Q: What does WC give for FePdCo2 [I4/mmm, tetragonal] ((001)-plane biaxial strain: +1.2%)?
A: The magnetic moment per atom is 1.63 μ_B/atom.

Task: estimate the RPBE result for a sheet of VTe2.
Answer: magnetic moment per atom 0.25 μ_B/atom

Q: What does LDA give for SrMn2As2 [P-3m1] (remark: not the ground state)?
A: The magnetic moment per atom is 0.84 μ_B/atom.

Q: What does PBE give for CuGaCr2Se6 [R3, rhombohedral] (+0.5% [0001] uniaxial strain)?
A: The magnetic moment per atom is 0.44 μ_B/atom.

Q: What does r2SCAN give for Sr2RuTiO6 [I4/m, tetragonal]?
A: The magnetic moment per atom is 0.20 μ_B/atom.

Task: estimate the LDA result for Fe4Co3Ni [Cmmm, orthorhombic] ((001) biaxial strain, ε_∥ = -1.5%, ε_⊥ = 0).
Answer: magnetic moment per atom 1.98 μ_B/atom

Task: estimate the AM05 result for VHfZrNbO8 [I-4, tetragonal] (at 4.5 GPa).
Answer: magnetic moment per atom 0.17 μ_B/atom

Task: estimate the r²SCAN+rVV10 result for Li4CuMnO4 [P2/m, monoclinic].
Answer: magnetic moment per atom 0.40 μ_B/atom

Q: What does rVV10 give for V3S4Se2 [P-3m1] (on the lattice of Sn3S4Se2)?
A: The magnetic moment per atom is 0.37 μ_B/atom.

Task: estimate the rVV10+U result for Bi2TiFeO6 [Amm2, orthorhombic] ((001)-plane biaxial strain: -4.5%).
Answer: magnetic moment per atom 0.40 μ_B/atom

Task: estimate the PBE+D3(BJ) result for ReSTe [P-6m2].
Answer: magnetic moment per atom 0.09 μ_B/atom

Q: What does PBE give for TaVO4 [I41md, tetragonal]?
A: The magnetic moment per atom is 0.33 μ_B/atom.

Q: What does PBE+U give for SrCaNi2O4 [Pmmm, orthorhombic]?
A: The magnetic moment per atom is 0.00 μ_B/atom.

Task: estimate the PBEsol result for MgNd2Cu2 [P4/mbm, tetragonal] ((001)-plane biaxial strain: -1.6%).
Answer: magnetic moment per atom 1.50 μ_B/atom

Task: estimate the PBE+U result for Gd2Ge3N4O3 [P-421m, tetragonal].
Answer: magnetic moment per atom 1.17 μ_B/atom

Task: estimate the AM05 result for Mn4Ni3Pd [Im-3m, cubic] ((111)-plane biaxial strain: +3%).
Answer: magnetic moment per atom 0.00 μ_B/atom

Task: estimate the HSEsol result for a sheet of VSe2 (remark: doubtful).
Answer: magnetic moment per atom 0.36 μ_B/atom

Task: estimate the rSCAN result for NdO [Fm-3m, cubic].
Answer: magnetic moment per atom 1.79 μ_B/atom

Q: What does LAK give for MnFeGe [P63/mmc, hexagonal]?
A: The magnetic moment per atom is 1.84 μ_B/atom.

Task: estimate the HSE06 result for spinel GeFe2O4.
Answer: magnetic moment per atom 1.14 μ_B/atom

Q: What does vdW-DF-cx give for VNbS2Se2 [P3m1]?
A: The magnetic moment per atom is 0.14 μ_B/atom.

Q: What does LDA give for Ru3Co [Pmm2] (on the lattice of Ru3Ir)?
A: The magnetic moment per atom is 0.06 μ_B/atom.

Q: What does PW91 give for Fe2CoPdNi4 [Pmmm, orthorhombic]?
A: The magnetic moment per atom is 1.28 μ_B/atom.

Task: estimate the PBE result for Hf3Zr2NiSn3 [P63/mcm, hexagonal].
Answer: magnetic moment per atom 0.00 μ_B/atom